Simulation summary

At the r2SCAN on r2SCAN+rVV10 geometries level, an O atom (in a molecule with no bond to the surface; bonded to C and Si; accepting an H bond from O) of intact adsorbed SiMe3(OMe) on low-cristobalite SiO2 (101) facet terminated by single silanols at 4.9/nm² (adsorbed at an areal density of 0.61/nm²) shows a Bader atomic charge q(O) in the electronic ground state of -1.39 e, an O Bader charge (core-hole state, incl. hole charge) of -0.80 e and a Bader electron gain ΔN of the adsorbate in response to core ionization (overestimates the transferred charge) of 0.08.
According to r2SCAN on r2SCAN+rVV10 geometries, a surface O atom (bonded to 3 Hf; 3.9 Å below the adsorbate-free surface's top heavy atom) beside intact adsorbed Si(OEt)4 on amorphous HfO2 with 6.7 OH groups/nm² (adsorbed at an areal density of 0.84/nm²) (remark: one small patch, and a learned potential made the glass; a bond of the surface opens) has a Bader atomic charge q(O) in the electronic ground state of -1.25 e and an O Bader charge (core-hole state, incl. hole charge) of -0.77 e.